Computed values

ordered K<sub>0.5</sub>Na<sub>1.5</sub>ThP<sub>2</sub> [P-3m1]
functional: r2SCAN
net moment: 0.0 μB/atom

Sc4Al8H [Amm2]
functional: r2SCAN
net moment: 0.0 μB/atom

Tl<sub>2</sub>S [P-3m1]
functional: HSE06+D3
net moment: 0.0 μB/atom

Tl<sub>3</sub>PO<sub>4</sub> [P6<sub>3</sub>]
functional: r2SCAN
net moment: 0.0 μB/atom

orthorhombic CaPbO<sub>3</sub>
functional: r2SCAN
net moment: 0.0 μB/atom

RhVO4 [Cmcm]
functional: r2SCAN
net moment: 0.0 μB/atom

HgF<sub>2</sub> [P-3m1]
functional: r2SCAN+rVV10
net moment: 0.0 μB/atom

LaHoAl<sub>4</sub> [P6/mmm]
functional: r2SCAN
remark: 4f moments left out
net moment: 0.0 μB/atom

LaIr<sub>2</sub>As<sub>2</sub> [P4/nmm]
functional: r2SCAN
net moment: 0.0 μB/atom

TlBeF<sub>5</sub> [I-4]
functional: r2SCAN+rVV10
net moment: 0.0 μB/atom

CaRu<sub>3</sub>Rh<sub>3</sub>P<sub>4</sub> [P-6m2]
functional: r2SCAN
net moment: 0.0 μB/atom

PbTiO<sub>4</sub> [P2/c]
functional: r2SCAN+rVV10
net moment: 0.0 μB/atom

Li<sub>3</sub>Mg<sub>2</sub>BiTe<sub>2</sub> [I-4m2]
functional: r2SCAN
net moment: 0.0 μB/atom

BaCa<sub>2</sub>Mg<sub>3</sub>Si<sub>3</sub> [P4/nmm]
functional: PBE
net moment: 0.0 μB/atom

AgPo<sub>2</sub>I [P2<sub>1</sub>/c]
functional: r2SCAN+rVV10
net moment: 0.0 μB/atom

ScSbO<sub>3</sub> [Pnma]
functional: r2SCAN
net moment: 0.0 μB/atom